DFT results

ScZr4N4 (I4/m) by GGA-PBEsol → bulk modulus K 209 GPa
Ni4CoFe5 (No. 123) by MEAM (force field) → bulk modulus K 186 GPa
ZnCu4Ni4 (No. 139) by GGA-PBEsol → bulk modulus K 190 GPa
Ba4SiGe7 (No. 146) by PET-OMAD-S (machine-learned potential) → bulk modulus K 46 GPa
Pd5Sn (C2/m) by GGA-PBEsol → bulk modulus K 189 GPa
Hf3ZrV4C6N2 (Pm) by PET-OMAD-S (machine-learned potential) → bulk modulus K 257 GPa
NiMoTiHf (No. 99) by GGA-PBEsol → bulk modulus K 169 GPa
Pt7PdTe12 (No. 6) by PET-OMat-S (machine-learned potential) → bulk modulus K 48 GPa
lanthanum sulfide (No. 167) by GGA-PBEsol → bulk modulus K 58 GPa
IrTiO4 (No. 109) by r²SCAN → bulk modulus K 264 GPa
lutetium tantalate (No. 12) by GGA-PBEsol → bulk modulus K 164 GPa
Sc2ZrAl6 (P6/mmm) by GGA-PBEsol → bulk modulus K 97 GPa